We ran PBEsol on indium-site tin in InAs (q = +1) (remark: the host's gap nearly or wholly closes in this functional) and found that its stretching force constant between Sn and As (the 4 nearest As) is 5.3 eV/Å².